First-principles data

With r²SCAN+rVV10, we obtain for a free-standing (010) film of 10 cation layers cut from θ (C2/m) Al2O3 (indexed on a 11.8 × 2.9 × 5.6 Å cell, with 6 H2O taken up on each face per 64 Å² cell) (remark: not checked against measurements) an ECoN in cation layer 1 from the surface (mean of both sides) of 4.9, an ECoN in cation layer 2 from the surface (mean of both sides) of 4.9, an ECoN in cation layer 3 from the surface (mean of both sides) of 4.9, an ECoN in cation layer 4 from the surface (mean of both sides) of 4.9 and an ECoN in cation layer 5 from the surface (mean of both sides) of 4.9.
Calculations on a substrate-free ultrathin film of anatase-type TiO$_{2}$ (parent space group I41/amd, (101) orientation, 4 cation layers) (2×1 cell, 1 × (O → 2 Cl) on each face, 39 Å² cell) with r²SCAN+rVV10 (remark: not checked against measurements) yield an ECoN in cation layer 1 from the surface (mean of both sides) of 5.2 and an ECoN in cation layer 2 from the surface (mean of both sides) of 5.8.
With r²SCAN+rVV10, we obtain for an isolated slab with 8 metal-atom layers built from bulk antipolar Pbca Hf$_{0.5}$Zr$_{0.5}$O$_{2}$ in the (201) orientation (orientation given in the axes of a 10.0 × 5.2 × 5.1 Å cell, Hf planes alternating with Zr planes, 3 H$_{2}$O per surface, in-plane cell area 75 Å²) (remark: not checked against measurements; sensitive to the arrangement of H) an effective CN in cation plane 1, counted from the surface of higher vacuum energy of 5.7, an effective CN in cation plane 2, counted from the surface of higher vacuum energy of 6.8, an effective CN in cation plane 3, counted from the surface of higher vacuum energy of 6.8, an effective CN in cation plane 4, counted from the surface of higher vacuum energy of 6.8, an effective CN in cation plane 5, counted from the surface of higher vacuum energy of 6.8 and an effective CN in cation plane 6, counted from the surface of higher vacuum energy of 6.8.
With r²SCAN+rVV10, we obtain for a free-standing fluorite (Fm-3m) CeO$_{2}$(111) slab with 5 cation layers (both surfaces substituted, each with 1 × (3 O → 2 N) per 51 Å²) (remark: not checked against measurements) an ECoN in cation layer 1 from the surface (mean of both sides) of 5.9, an ECoN in cation layer 2 from the surface (mean of both sides) of 7.9 and an ECoN in cation layer 3 from the surface (mean of both sides) of 8.0.